Calculated properties

Crystal; Symmetry; Case; Theory; Remark; Result
monoclinic IrPt7Si8; Pm; +3% biaxial (100) strain at constant perpendicular cell length; r²SCAN; -; "density of states within about 0.4 eV of the Fermi level 0.253 states/eV per atom; energy relative to the unstrained cell 35.24 meV/atom; mean in-plane stress, positive in tension 11.49 GPa"
monoclinic Au2Ag3In5Sn2; Cm; -; optB88-vdW; -; density of states within about 0.4 eV of the Fermi level 0.362 states/eV per atom
orthorhombic HfGe2NbO8; Pmm2; -; GGA-PBE; doubtful; density of states within about 0.4 eV of the Fermi level 0.204 states/eV per atom
monoclinic RuCoNi2Ge4; Pm; +3% biaxial (001) strain at constant perpendicular cell length; GGA-PBE; -; density of states within about 0.4 eV of the Fermi level 0.488 states/eV per atom
AlB5P6; P-62m; at 2 GPa; GGA-PBE; doubtful; density of states within about 0.4 eV of the Fermi level 0.082 states/eV per atom
CrTi4NbN6; P-3m1; -; LDA; -; "density of states within about 0.4 eV of the Fermi level 0.454 states/eV per atom; spin polarisation near the Fermi level 6.56 %; largest spin moment on one atom 1.897 μB"
monoclinic MoNb3O8; Cm; at 6 gigapascals; GGA-PBEsol; -; density of states within about 0.4 eV of the Fermi level 0.206 states/eV per atom
rhombohedral SrCaRh3O8; R3m; -; GGA-PBEsol; -; "density of states within about 0.4 eV of the Fermi level 0.557 states/eV per atom; spin polarisation near the Fermi level -7.53 %; largest spin moment on one atom 0.095 μB"
orthorhombic CoNi3Si8; Cmmm; +1.6% [010] uniaxial strain; GGA-PBE; -; density of states within about 0.4 eV of the Fermi level 0.202 states/eV per atom
monoclinic As4SeO; Pc; at 2 gigapascals; PBEsol+D3(BJ); -; density of states within about 0.4 eV of the Fermi level 0.323 states/eV per atom
rhombohedral ZrSn3Se8; R-3m; at the lattice parameters of ZrSn3S8; GGA-PBEsol; doubtful; density of states within about 0.4 eV of the Fermi level 0.278 states/eV per atom
trigonal WNb3Se7Te; P3m1; +1.5% biaxial strain parallel to (0001); PBE+SOC; doubtful; density of states within about 0.4 eV of the Fermi level 0.584 states/eV per atom
tetragonal RbFe2Bi2; I4/mmm; non-spin-polarized; GGA-PBE; -; density of states within about 0.4 eV of the Fermi level 1.298 states/eV per atom
trigonal InAl5N3As3; P3m1; at 2 gigapascals; GGA-PBE; -; density of states within about 0.4 eV of the Fermi level 0.203 states/eV per atom
Si2GeSn; Cm; -1% biaxial strain in the (001) plane; GGA-PBE; -; "density of states within about 0.4 eV of the Fermi level 0.092 states/eV per atom; energy relative to the unstrained cell 2.368 meV/atom; mean in-plane stress, positive in tension -1.544 GPa"
monoclinic VNb2N3; C2/m; -; GGA-PBE; -; density of states within about 0.4 eV of the Fermi level 0.573 states/eV per atom
orthorhombic HfSn3S4O4; Cmmm; -; GGA-PBEsol; -; density of states within about 0.4 eV of the Fermi level 0.158 states/eV per atom
trigonal MoSiC2; P3m1; +4.5% biaxial strain parallel to (11-20); LDA; -; density of states within about 0.4 eV of the Fermi level 0.465 states/eV per atom
1T'-MoTe2; -; +4.5% biaxial strain parallel to (001); GGA-PBE; -; density of states within about 0.4 eV of the Fermi level 0.432 states/eV per atom
orthorhombic B2NSb; Amm2; -; optB88-vdW; -; density of states within about 0.4 eV of the Fermi level 0.268 states/eV per atom
monoclinic ordered NbAs0.5P0.5; Cm; -1.5% [100] uniaxial strain; GGA-PBE; -; density of states within about 0.4 eV of the Fermi level 0.287 states/eV per atom
monoclinic NbMo3S8; Pm; -; optB88-vdW; -; density of states within about 0.4 eV of the Fermi level 0.401 states/eV per atom
LaNi3; R-3m; -2% uniaxial strain along [1-100]; GGA-PBEsol; doubtful; density of states within about 0.4 eV of the Fermi level 0.814 states/eV per atom
monoclinic Nb2TiWO8; Cm; at 9 gigapascals; r²SCAN; doubtful: the cells may differ in a second way, such as a distortion that only some of them made, so their differences needn't come from the stated change; density of states within about 0.4 eV of the Fermi level 0.272 states/eV per atom
trigonal CsBiRe2O8; P-3m1; +1.5% biaxial strain parallel to (0001); r²SCAN; -; "density of states within about 0.4 eV of the Fermi level 0.502 states/eV per atom; energy relative to the unstrained cell 1.346 meV/atom; mean in-plane stress, positive in tension 0.720 GPa"
hexagonal Ta2Nb2MoRuN6; P-6; -; GGA-PBE; -; density of states within about 0.4 eV of the Fermi level 0.612 states/eV per atom
cubic PtSe2; Pa-3; -; GFN1-xTB (tight binding); -; density of states within about 0.4 eV of the Fermi level 0.470 states/eV per atom
orthorhombic AuSn2; Pbca; +1.5% biaxial strain parallel to (001); LDA; -; density of states within about 0.4 eV of the Fermi level 0.400 states/eV per atom
Sn5Pb7Si4; P3m1; -; LDA+SOC; -; density of states within about 0.4 eV of the Fermi level 0.289 states/eV per atom
trigonal ordered GeS1.5Se0.5; P3m1; -; PBE+D3(BJ); -; density of states within about 0.4 eV of the Fermi level 0.161 states/eV per atom
Sn2S3Te; P3m1; -1.2% biaxial strain in the (0001) plane; rev-vdW-DF2; -; density of states within about 0.4 eV of the Fermi level 0.284 states/eV per atom
trigonal HfTaMoC3; P3m1; -; GGA-PBEsol; -; density of states within about 0.4 eV of the Fermi level 0.376 states/eV per atom